formula & symmetry & theory & result \\
\hline
YSc3Ni8 & P3m1 & r²SCAN & real part of the dielectric constant at a wavelength of 633 nm -4.7; Im(ε) at 633 nm 25 \\
hexagonal SrGaSn & P6$_3$/mmc & r²SCAN & ratio of absorption cross-section to particle volume for a small sphere suspended in water at wavelengths of 400 to 700 nm 14 μm²/μm³; ratio of absorption cross-section to particle volume for a small sphere suspended in water at wavelengths of 700 to 1350 nm 2.4 μm²/μm³ \\
monoclinic CaB$_2$S$_4$ & P2$_1$/c & r²SCAN & CBM effective mass 1.80 m0 \\
orthorhombic La$_2$TaNbN$_5$ & Cmc2$_1$ & HSE & calculated bandgap energy 0.00 eV \\
tetragonal MgRhIn$_4$ & I4/mcm & r²SCAN & average Bader charge of Mg 1.55 e; average Bader charge of Rh -1.40 e; average Bader charge of In -0.04 e \\
orthorhombic Ag$_4$Zn & Immm & r²SCAN & reflectance at a wavelength of 450 nm 76 %; reflectance at a wavelength of 550 nm 85 %; reflectance at a wavelength of 633 nm 91 %; reflectance at a wavelength of 650 nm 92 % \\
Ba3In2Sn2 & Immm & r²SCAN & formation enthalpy -0.75 eV atom⁻¹ \\
cubic Na$_2$PbF$_4$ & Fd-3m & r²SCAN & 6s orbital population per Pb atom (occupied states) 1.9; DOS-weighted average of E − E$_{VBM}$ over occupied Pb 6s states -4.73 eV; 6p orbital population per Pb atom (occupied states) 0.7; DOS-weighted average of E − E$_{VBM}$ over occupied Pb 6p states -3.04 eV; 2p orbital population per F atom (occupied states) 5.7; DOS-weighted average of E − E$_{VBM}$ over occupied F 2p states -2.38 eV \\